DFT results

amorphous InGaZnO4 of low density (4.75 g/cm³), Ga atom (neighbours O at 1.82, 1.84, 1.87 and 1.88 Å; nearest metal Zn at 2.81 Å), defect-free, quenched sample 4 by LAK ΔSCF on r2SCAN geometries (remark: not checked against measurements; a learned potential made the glass) => Ga 2p core-level binding energy shift relative to the Ga average in the defect-free film -0.08 eV